DFT results

r2SCAN+rVV10 run on wurtzite GaN containing 16.7 at.% yttrium relative to total cations, (0001) film at 0% biaxial strain, one quasi-random Ga40Y8N48 cell, uniform polarization reversal through the layered hexagonal structure (remark: not checked against measurements) finished: switching barrier = 446.7 meV per formula unit, energy of the reversed state relative to the start, with the dopants left in place = 3.0 meV per formula unit
PBEsol run on w-AlN:La with La at 8.33% of cation sites, located in every other (0001) cation plane, stress-free, Al44La4N48 cell, lowest unconstrained path found for polarization reversal in 48 formula units (remark: not checked against measurements) finished: switching barrier = 75.7 meV per formula unit
r2SCAN+rVV10 run on polar orthorhombic (Pca21) ZrO2 with Ce on 12.5% of the cation sites, with the dopants filling adjacent cation planes in turn, normal to the polar phase's a axis, stress-free, Zr28Ce4O64 cell, lowest unconstrained path found for polarization reversal in 32 formula units (remark: not checked against measurements) finished: switching barrier = 22.3 meV per formula unit
LDA run on La-doped polar orthorhombic ZrO2 (Pca2₁) with La on 6.25% of cation sites, compensating vacancies on 1.56% of O sites, and the dopants filling adjacent cation planes normal to b in turn, stress-free, Zr30La2O63 cell, lowest unconstrained path found for polarization reversal in 32 formula units (remark: not checked against measurements) finished: switching barrier = 28.6 meV per formula unit
r²SCAN run on Hf0.5Zr0.5O2 (polar orthorhombic, No. 29) doped with Gd and Nb on 12.5% and 12.5% of the cation sites respectively, stress-free, one quasi-random Hf12Zr12Gd4Nb4O64 cell, uniform polarization reversal with the polar and spacer layers swapping roles (remark: not checked against measurements) finished: switching barrier = 24.7 meV per formula unit, energy of the reversed state relative to the start, with the dopants left in place = -10.2 meV per formula unit, spontaneous polarization (half the charge switched along c) = 48.9 μC/cm²
r²SCAN run on polar orthorhombic ZrO2 with Ce substituting for 6.25% of the cations, (111) film at +3% biaxial strain, one quasi-random Zr30Ce2O64 cell, uniform polarization reversal with oxygen crossing the cation planes, through Pbcm (remark: not checked against measurements) finished: switching barrier = 172.3 meV per formula unit, energy of the reversed state relative to the start, with the dopants left in place = -8.9 meV per formula unit, spontaneous polarization (half the charge switched along c) = 80.7 μC/cm²
r2SCAN+rVV10 run on Ta-doped polar orthorhombic (Pca2_1) ZrO2 with Ta on 12.5% of the cation sites and compensating vacancies on 3.12% of the cation sites, stress-free, one quasi-random Zr27Ta4O64 cell, uniform polarization reversal with oxygen crossing the cation planes, through Pbcm (remark: not checked against measurements) finished: switching barrier = 125.3 meV per formula unit, energy of the reversed state relative to the start, with the dopants left in place = 2.9 meV per formula unit, spontaneous polarization (half the charge switched along c) = 66.3 μC/cm²
HSE06 on r2SCAN+rVV10 geometries run on polar orthorhombic HfO2 with Ti substituting for 9.38% of the cations, stress-free, one quasi-random Hf29Ti3O64 cell, uniform polarization reversal with oxygen crossing the cation planes, through Pbcm (remark: not checked against measurements) finished: switching barrier = 175.9 meV per formula unit
LDA run on Hf0.5Zr0.5O2 (Pca2₁), (111) film at +2% biaxial strain, one quasi-random Hf16Zr16O64 cell, uniform polarization reversal with the polar and spacer layers swapping roles (remark: not checked against measurements; another path to the same state is lower) finished: switching barrier = 109.2 meV per formula unit
HSE06 on r2SCAN+rVV10 geometries run on ZrO2 (polar orthorhombic, No. 29) doped with Lu and Nb on 12.5% and 12.5% of the cation sites respectively, stress-free, one quasi-random Zr24Lu4Nb4O64 cell, uniform polarization reversal with oxygen crossing the cation planes, through Pbcm (remark: not checked against measurements) finished: switching barrier = 152.0 meV per formula unit
r2SCAN+rVV10 run on wurtzite ZnO with Li on 4.17% of the cation sites and Ga on 4.17% of the cation sites, stress-free, one quasi-random Zn44Li2Ga2O48 cell, uniform polarization reversal through the layered hexagonal structure (remark: not checked against measurements) finished: switching barrier = 96.6 meV per formula unit, energy of the reversed state relative to the start, with the dopants left in place = -0.5 meV per formula unit, spontaneous polarization (half the charge switched along c) = 85.5 μC/cm²
HSE06 on r2SCAN+rVV10 geometries run on polar orthorhombic (Pca21) Hf0.5Zr0.5O2 with Gd on 6.25% of the cation sites and compensating vacancies on 1.56% of the O sites, (001) film at -1% biaxial strain, one quasi-random Hf15Zr15Gd2O63 cell, uniform polarization reversal with oxygen crossing the cation planes, through Pbcm (remark: not checked against measurements) finished: switching barrier = 167.7 meV per formula unit